DFT results

Formula; Symmetry; Case; Functional; Remark; Result
acid-assisted (H3O⁺) Si–N bond breaking by H2O at Si(NH2)2-NH in the Si3N4 model ring Si(NH2)2NH(SiH2NH) in aqueous medium; -; 3 further explicit waters, etchant at 1 mol/L, a second alternative to the lowest path found, associative path; LC-ωPBE-D3(BJ)/SMD//B3LYP-D4; "this method missed its lab check; a structure keeps a stray imaginary mode; ωB97M-V's Si-N barriers are far below those from measured etch rates"; overall free-energy barrier ΔG‡ (25 °C, largest climb from the reactants or any earlier minimum) 17.7 kJ mol⁻¹
bare Cu(111) surface; -; tricarbonyl(cycloheptatriene)molybdenum adsorbed, 0.88 nm² cell; RPBE//r²SCAN+rVV10; "not checked against measurements; the adsorbed molecule has a nearly broken bond"; molecular E_ads, negative for exothermic adsorption 1.46 eV
cyclo[CH(SiH3)CHCHCHCH](ads) → C5H5(ads) + SiH3(ads) over Co/Si-terminated CoSi2 (110); -; -; optB88-vdW//rev-vdW-DF2; "the same calculation in rev-vdW-DF2 missed its lab check; it probably has a faster way to split"; "reaction barrier measured from the adsorbed reactant 2.18 eV; saddle-point energy with respect to the gaseous reactant 0.81 eV"
an O vacancy with added S near the interface of amorphous HfO2 on amorphous In2O3; -; 0.6 Å into the amorphous In2O3 from interface 1; HSE; "one site in one model; the passivant doesn't stay bonded at the defect"; "net spin moment of the cell at charge +4 0.00 μ_B; shortest bond length of the S atom, to O, charge state +4 1.606 Å; Q(S) from IAO analysis, charge state +4 0.85 e"
dissociative electron capture by gaseous MoH4 to give MoH3 + H⁻; -; -; ωB97M-V//ωB97X-D3(BJ); not checked against measurements; reaction threshold energy from thermochemistry at 0 K 1.69 eV
reaction Ni(iPr-dad)2(g) + SiH3N(CH3)2(g) → NiSi(s) + CH3NCH2(g) + 10/3 CH3CCH(g) + 2 CH3CN(g) + 2 HCN(g) + 22/3 H2(g); -; iPr-dad: 1,4-diisopropyl-1,4-diazabutadiene; RPBE//rev-vdW-DF2; this method missed its lab check, putting depositions too far uphill; "electronic energy of reaction 10.69 eV; ΔG at 200 °C with each gas at 1 bar -1.21 eV; ΔG at 300 °C with each gas at 1 bar -3.27 eV; ΔG at 400 °C with each gas at 1 bar -5.34 eV"
aqueous oxidation of the Si-Si bond of Si(SiH3)2(OH)-SiH3 (a cluster model of silicon) by H2O2 with F⁻; -; 3 further explicit waters, etchant at 1 mol/L, its parts already together, multistep oxidation; LC-ωPBE-D3(BJ)/SMD//B3LYP-D4; "this method missed its lab check; the change with temperature is unreliable"; log10 k (Eyring, per bond, k in s⁻¹, 80 °C, 1 M preassociated etchant) -3.2
IrSiZr; Pnma, orthorhombic; r2SCAN structure, axes b < a < c; HSE06 + Boltzmann transport with a constant relaxation time; "the same calculation in r2SCAN missed its lab check on Hall coefficients for a constant mean free path; the mean Hall coefficient's sign depends on the scattering that is assumed"; "low-field Hall coefficient R_0 for H ∥ a at T = 295 K -0.308 ×10⁻¹⁰ m³/C; ordinary R_H at 295 K (H ∥ b, low-field limit, negative if electron-like) 1.21 ×10⁻¹⁰ m³/C; R_H (ordinary, B → 0, B ∥ c, T = 295 K, negative if electron-like) -2.76 ×10⁻¹⁰ m³/C; directionally averaged low-field Hall coefficient R_0 at T = 295 K -0.620 ×10⁻¹⁰ m³/C"
diamond cubic Si; -; nearest-neighbor Vac_Si–Li_i pair, net spin 2 μB at charge +1 and 3 μB at charge 0; r²SCAN; the spin is unsure; "configuration coordinate displacement ΔQ for the +1/0 transition 2.57 amu^½ Å; maximum displacement of any atom between the q = +1 and q = 0 geometries 0.56 Å"
SrZn11; I41/amd, tetragonal; r2SCAN structure; r²SCAN with spin–orbit coupling + Boltzmann transport with a constant mean free path; "the same calculation in r2SCAN missed its lab check; the mean Hall coefficient's sign depends on the scattering that is assumed"; "low-field Hall coefficient R_0 for H ∥ a at T = 295 K 3.56 ×10⁻¹⁰ m³/C; R_H (ordinary, B → 0, B ∥ c, T = 295 K, negative if electron-like) -0.076 ×10⁻¹⁰ m³/C; directionally averaged low-field Hall coefficient R_0 at T = 295 K 2.35 ×10⁻¹⁰ m³/C"
Ga substituting for Al near the a-Al2O3/a-InGaZnO4 interface; -; 0.3 Å into the amorphous InGaZnO4 from interface 1, at a site bonded to 5 O, Fermi level at the VBM of amorphous InGaZnO4, against α-Ga and fcc Al; HSE; "one site in one model; a hybrid's energy for a metal is a doubtful reference; not checked against measurements"; ΔH_f (q = 0) 2.99 eV
clean TiN(100) surface; -; ordered monolayer of the thiol C2H6S (R-SH → RS* + ½ H2, R = ethyl), 3.74 molecules per nm², 1 per cell; rev-vdW-DF2; -; "⟨N_bonds⟩ (molecule–surface) 2 per molecule; average length of the bonds between the molecule's sulfur and surface titanium 2.64 Å"
reduced-density amorphous SiO2; -; one HF molecule, at one cell's lowest site, centred 2.7 Å from the nearest atom of the undisturbed glass, closest contact H to O 1.76 Å, at rest; r²SCAN+rVV10; the glass is a bond-switching model; "QTAIM charge of the molecule -0.04 e; molecular bond length 0.947 Å; max. glass-atom displacement 0.05 Å; energy cost of deforming the glass 0.05 eV"
second transition state in the aqueous oxidation of the Ge-Si bond of GeH3-SiH3 (a cluster model of SiGe) by H2O2; -; "3 further explicit waters, etchant at 1 mol/L, multistep oxidation; at this point: Ge-O forms, Ge-Si breaks, O-O breaks and H transfer"; ωB97M-V/SMD//B3LYP-D4; -; "Ge-Si Wiberg bond order (bond to the leaving group) 0.73; IAO net charge q(Ge) of the central atom 0.15 e; IAO charge on the leaving Si 0.68 e; Wiberg index of the developing Ge···O bond 0.16"
gas-phase reaction Hf(NMe2)3(OtBu) → Hf(NMe2)3(OH) + Me2C=CH2; -; -; transition-state theory on ωB97M-V//PBE0-D3(BJ); not checked against measurements; "log10 k_uni (s⁻¹) in the high-pressure limit at 200 °C -15.3; log10 k_uni (s⁻¹) in the high-pressure limit at 300 °C -10.2; log10 k_uni (s⁻¹) in the high-pressure limit at 400 °C -6.7"
BaZn2; C2/c; r2SCAN structure, axes c < b < a; r²SCAN + Boltzmann transport with a constant relaxation time; "this method missed its lab check on Hall coefficients for a constant mean free path; in the main functional it relaxed into a higher symmetry; the mean Hall coefficient's sign depends on the scattering that is assumed"; directionally averaged low-field Hall coefficient R_0 at T = 295 K 1.07 ×10⁻¹⁰ m³/C